Within GGA-PBEsol, NbRhNi2 (space group P4/mmm) is found to have a V/N of 12.7 A^3/atom.